## zinc-blende cadmium(II) telluride [F$\bar{4}$3m, cubic], fluorine replacing tellurium (FTe), charge -1, atom: Cd with 1 Cd at 2.78 Å, 3 Te at 2.98 to 3.19 Å and 1 F at 3.16 Å, 2.1 Å from the defect
HSE06 ΔSCF on r2SCAN geometries results
remark: such values missed their lab check, which had only other elements
core-level Cd 3d binding-energy shift (relative to the perfect crystal): -0.65 eV